We ran r²SCAN+U on Cr₂O₂F₃ (C2/c, No. 15) and found that its theoretical band gap is 0.00 eV.